Compound, System, Method, Remark, Log10 of the uptake rate on TiN(100) over that on SiO2 (150 °C), Log10 of the uptake rate on TiN(100) over that on SiO2 (250 °C)
adsorbate-free TiN(100) paired with non-crystalline SiO₂ bearing 4.1 OH per square nanometre, "initial uptake of HfCl4 after the inhibitor butanal (100 Pa; a layer with a one-molecule gap in each cell wherever it stays), under 10 Pa of precursor", transition-state theory on r2SCAN+rVV10 (no better than guessing on published processes), "this method missed its lab check on sticking probabilities; first steps on ideal surfaces, not a film's selectivity; one patch of a glass that a learned potential made; the slab has a lower form; this approach missed its lab check on selectivity; uptake on TiN(100) is rough", 0.0, -0.2